Simulation summary

formula; symmetry; system; method; remark; result
V4AuC2S; P-6m2; Ni substituting for V (site 2 of 2), 1 in 16; r²SCAN+rVV10; -; DOS within ~0.4 eV of EF 0.645 states/eV per atom
monoclinic ordered SnS0.25Se1.75; #8; free-standing 2D crystal, 2 layers; SCAN; doubtful; electron band mass 0.32 m_e